* wurtzite ZnO (P63mc), Al on Zn's site next to a vacancy of Zn, charge 0, spin 1/2, about C1 symmetry, nucleus: Zn with 4 O at 1.97 to 1.98 Å, 4.81 Å from the atom with the most spin: PBEsol on HSE06 geometries ⁶⁷Zn electric quadrupole coupling e²qQ/h 2.01 MHz, atomic spin population (Voronoi partitioning) 0.004 electrons